Calculated properties

| compound | method | remark | result |
|---|---|---|---|
| gas-phase reaction GaHEt2 → GaHEt + Et | CCSD(T)//PBE0-D3(BJ) | not checked against measurements | bond-breaking enthalpy at 298 K 299.0 kJ mol⁻¹ |
| gas-phase reaction Ti(SH)4 → Ti(SH)3 + SH | PBE0-D3(BJ) | not checked against measurements | bond-breaking enthalpy at 298 K 295.2 kJ mol⁻¹; reaction entropy at a temperature of 298 K and a pressure of 1 bar 176 J/(mol K) |